Computed values

* reaction Ir(EtCp)* + O* → Ir* + cyclo[C(CH2CH3)(O)CHCHCHCH]* on Ir(211): rev-vdW-DF2 (remark: the saddle is only one stage's, and another may be higher; DFT didn't follow the whole path) d(Ir–C) at the transition state for the bond being cleaved 2.44 angstrom, C-O bond length in the transition state (forming bond) 1.47 angstrom, imaginary frequency of the transition state (magnitude, rigid slab) 116 cm-1, net Bader charge on the adsorbate in the activated complex -0.73 e, ZPE(TS) − ZPE(reactant state) -0.05 eV